Crystal, Symmetry, Functional, Volume per atom [A^3/atom]
SmCuSb2, P4/nmm, DFT-r2SCAN, 24
rhombohedral ordered In₀.₇₅Al₀.₂₅P, R-3m, PET-OMAD-S (machine-learned potential), 19
monoclinic Ag₂RhCa₈, C2/m, PET-OMat-S (machine-learned potential), 31
tetragonal CuCo₂Ti₂, P4/mbm, DFT-r2SCAN, 13
tetragonal Ga₄InCd₃Zn₄, I4mm, PET-MAD-S 1.6 (machine-learned potential), 19
orthorhombic PdPtSi₂, Pmc2₁, DFT-PBEsol, 15
orthorhombic ZnZr₂HfO, Cmc2₁, MACE-MPA-0 (machine-learned potential), 17
monoclinic TaHf₂Te₆, C2/m, HSE06+D3(BJ), 27